Simulation summary

- TiCl4 adsorbed on the H-precovered Si-terminated C54-TiSi2(111) surface (17.6 H/nm²), supercell area of 1.36 nm²: optB88-vdW//rev-vdW-DF2 (remark: the layer has a lower arrangement that the search missed; the search may have missed a lower arrangement of the layer; may include a further rebuilding of the surface; a rough estimate, and no saddle; the path's top lies elsewhere) adlayer penetration energy, referenced to the gas-phase molecule 0.09 eV
- W [Im-3m], ordered alloy with Ta on 1 of 16 W sites, neutral W15Ta cell of symmetry Pm-3m, in tension along [100], other stresses relaxed: PBEsol σ_true at 15% tensile strain 30.2 GPa, σ_true at 17.5% tensile strain 29.9 GPa, σ_true at 20% tensile strain 26.8 GPa